{"formula": "[TiCl4(H2O)2]⁻ in aqueous solution", "case": "octahedral structure, 2S + 1 = 2", "xc": "B3LYP-D4/C-PCM with 12 explicit outer waters", "mean bond length from Ti to Cl [Å]": 2.452, "mean bond length from Ti to water [Å]": 2.090, "number of hydrogen bonds donated to the outer waters": 4, "number of hydrogen bonds accepted from the outer waters": 6}
{"formula": "TiCl5(H2O)²⁻ (aq)", "case": "octahedral structure, 2S + 1 = 2", "xc": "B3LYP-D4/C-PCM with 12 explicit outer waters", "mean bond length from Ti to Cl [Å]": 2.473, "mean bond length from Ti to water [Å]": 2.078, "number of hydrogen bonds donated to the outer waters": 2, "number of hydrogen bonds accepted from the outer waters": 9}